Calculated properties

crystal	case	functional	mean O–Ga anchoring bond length, pre-kick [angstrom]	Bader charge on the kicked O atom before the kick [e]	mean Bader charge ⟨q_Ga⟩ of its bonding partners before the recoil [e]
rearranged form of fluorinated β-Ga2O3(010), with terminal F and bridging F	recoil ejection of O from the surface, kick 50° from the outward normal at a random open azimuth to the O atom, which has 3 O-Ga bonds to the surface and lies 1.75 Å below the highest atom, 1.37 nm² cell at 0 K	DFT-r2SCAN	1.89	-1.27	2.00